First-principles data

DFT (r2SCAN) gives U3Fe2Si7 (space group Cmmm) a C_abs/V of a small sphere in water (400–700 nm) of 12 μm²/μm³ and a C_abs/V of a small sphere in water (700–1350 nm) of 3.9 μm²/μm³.

DFT (r2SCAN) predicts that AlOsO4 (space group I4_1md) has a maximum integrated spin magnetization within an atomic sphere of 1.20 μ_B, an avg. spin splitting (VBM − 1 eV to VBM) of 0.206 eV, a mean spin splitting ⟨ΔEs⟩ of the empty bands (lowest 1 eV) of 0.12 eV and an energy of the lowest competing magnetic order relative to the lowest altermagnetic order of 36 meV per magnetic atom.